* H₄O₄P₂Zn (space group Pmma, No. 51), neutral zinc vacancy, 44-atom cell, μ_i = μ_i(pure element): HSE06+D3(BJ) (remark: doubtful: it includes the strain energy of another functional's geometry) formation energy 7.85 eV
* Cu₄NbPd (space group F4̄3m, No. 216), neutral copper on the niobium site, 24-atom cell, μ_i = μ_i(pure element): HSE06 (remark: doubtful: it includes the strain energy of another functional's geometry) formation energy 0.24 eV
* Co₂MgV (space group P4/mmm, No. 123), neutral magnesium vacancy, 32-atom cell, μ_i = μ_i(pure element): PET-OMat-S (machine-learned potential) formation energy 2.08 eV
* AuPt₆Rh (space group P4/mmm, No. 123), neutral gold vacancy, 32-atom cell, μ_i = μ_i(pure element): PET-OMAD-S (machine-learned potential) formation energy 0.82 eV
* Al₃As₄Ga₄P₃ (space group R3m, No. 160), neutral arsenic vacancy (site 3 of 4), 42-atom cell, μ_i = μ_i(pure element): r2SCAN+rVV10 formation energy 4.20 eV
* Ge₁₁Si (space group P31m, No. 157), neutral germanium vacancy (site 2 of 5), Ge-rich environment, 72 atoms per supercell: MACE-MPA-0 (machine-learned potential) formation energy 2.05 eV
* AgO₈P₂Rh (space group P1̄, No. 2), neutral silver on the phosphorus site, 36-atom cell, μ_i = μ_i(pure element): r²SCAN formation energy 10.38 eV
* AgRb₅Sb₂ (space group R3̄m, No. 166), neutral antimony vacancy, 32-atom cell, μ_i = μ_i(pure element): vdW-DF-cx (remark: doubtful: it includes the strain energy of another functional's geometry) formation energy 3.31 eV
* Sn3Ge3Si (space group Cm), neutral H interstitial, 42-atom cell, from the pure elements: r²SCAN formation energy 0.86 eV
* GePtRh (space group F4̄3m, No. 216), neutral platinum vacancy, 24-atom cell, μ_i = μ_i(pure element): r2SCAN+rVV10+SOC formation energy 1.73 eV
* MoSn₂ (space group I4/mcm, No. 140), neutral hydrogen at an interstitial site, Mo-rich environment, 24 atoms per supercell: SevenNet-0 (machine-learned potential) formation energy 0.72 eV
* Sr₄Te₃ (space group R3̄m, No. 166), neutral tellurium self-interstitial, Sr-rich environment, 28 atoms per supercell: r2SCAN+D3(BJ) (remark: doubtful) formation energy -0.17 eV
* BaMgSr₂ (space group C2/m, No. 12), neutral strontium on the barium site, 32-atom cell, μ_i = μ_i(pure element): PBEsol formation energy 0.07 eV
* FeLiO₆Pb₂ (space group R3, No. 146), neutral oxygen vacancy (next to 1 Fe), 40-atom cell, μ_i = μ_i(pure element): r²SCAN formation energy 1.10 eV
* NbO₁₂Ti₅ (space group C2/m, No. 12), neutral hydrogen at an interstitial site, 36-atom cell, μ_i = μ_i(pure element): optPBE-vdW (remark: doubtful: it includes the strain energy of another functional's geometry) formation energy 0.83 eV
* zinc(II) bromide (ZnBr₂), neutral bromine vacancy in a sheet, Zn-rich environment, 36 atoms per supercell: r²SCAN formation energy 2.73 eV
* BPt₂Rh₄Sc₂ (space group I4/mmm, No. 139), neutral platinum on the rhodium site, 36-atom cell, μ_i = μ_i(pure element): r²SCAN formation energy -0.43 eV
* FeCoPdNi (space group P4mm), neutral Ni vacancy, 32-atom cell, from the pure elements: PBEsol formation energy 1.98 eV
* PtZn3 (space group Pm-3m), neutral Pt vacancy, 32-atom cell, Zn-rich: PET-OMAD-S (machine-learned potential) formation energy 0.02 eV
* Cs4Cl3Br (space group I4/mmm), neutral Cl vacancy (site 1 of 2), 32-atom cell, from the pure elements: PET-OMat-S (machine-learned potential) formation energy 4.19 eV
* MgZrRhIn (space group F-43m), neutral Mg-on-Rh antisite, 32-atom cell, from the pure elements: r²SCAN formation energy 3.63 eV
* Ge₅Si₄Sn₇ (space group P1, No. 1), neutral silicon vacancy (next to 1 Si and 3 Sn), 32-atom cell, μ_i = μ_i(pure element): PBEsol formation energy 0.98 eV
* Ge₂S₉SeSn₈ (space group P1, No. 1), neutral tin on the germanium site (next to 5 S and 1 Se), 40-atom cell, μ_i = μ_i(pure element): PBEsol formation energy -0.39 eV
* Zr2Ir3In2 (space group R-3m), neutral Ir vacancy (11-fold site), 28-atom cell, from the pure elements: vdW-DF3-opt1 (remark: doubtful: it includes the strain energy of another functional's geometry) formation energy 2.12 eV